First-principles data

We ran HSE06 + SOC on valence-band holes in AlSiSe3 (space group P-31m) and found that its thermopower at 900 K for a doping level of 1e+18 cm⁻³ is 756 μV K⁻¹, its thermopower at 900 K for a doping level of 1e+19 cm⁻³ is 557 μV K⁻¹, its thermopower at 900 K for a doping level of 1e+20 cm⁻³ is 359 μV K⁻¹ and its thermopower at 900 K for a doping level of 1e+21 cm⁻³ is 159 μV K⁻¹.